Calculations on Cp adsorbed on Mo(111) with rev-vdW-DF2 yield a net Bader charge on the adsorbate of -0.47 e, a work function change on adsorption (one adsorbate per 1.2 nm²) of -0.25 eV and a highest harmonic wavenumber of the adsorbate of 3134 cm-1.

With rev-vdW-DF2, we obtain for Ru(PF₃)₅ on Ru(0001) with 3.8 preadsorbed N atoms per nm² (periodic surface cell of 1.59 square nanometres) a net Bader charge on the adsorbate of -0.07 e, a work function change on adsorption of -0.23 eV and a highest harmonic wavenumber of the adsorbate of 909 cm-1.

With rev-vdW-DF2, we obtain for CO on Rh(111) with 7.9 preadsorbed O atoms per nm² (periodic surface cell of 1.01 square nanometres) (remark: the layer rearranges into a higher form than its reference, and a lower one may exist; the search may have missed a lower arrangement of the layer) a net Bader charge on the adsorbate of -0.03 e, a work function change on adsorption of -0.01 eV and a highest harmonic wavenumber of the adsorbate of 2030 cm-1.

With r2SCAN+rVV10, we obtain for O₃ adsorbed on α-cristobalite SiO₂(101) with 4.9 F per nm² (coverage 0.61 × 10¹⁴ cm⁻², molecular state) a net Bader charge on the adsorbate of 0.00 e and a vacuum level shift on adsorption of -0.15 eV.